DFT results

[PET-OMat-S (machine-learned potential)] NbNi4 (space group Imma): ΔHf = -0.19 eV/atom
[PET-MAD-S 1.6 (machine-learned potential)] BaTa2Se6 (space group C2/m): ΔHf = -1.07 eV/atom